| Compound | Space group | Method | Colour CIELAB (L*) | Colour CIELAB (a*) | Colour CIELAB (b*) | Colour CIELAB (C*) |
|---|---|---|---|---|---|---|
| Ca3Pd3Cu | Cmcm | r²SCAN | 77 | 0.00 | 9 | 9 |
| AlPd5Ti | P4/mmm, no. 123 | r²SCAN | 85 | -2 | -3 | 3 |
| Cu4Pt2Sr3 | C2/m, no. 12 | r²SCAN | 71 | 3 | -6 | 6 |
| PtCuAg | I4mm | r²SCAN | 83 | -4 | 6 | 7 |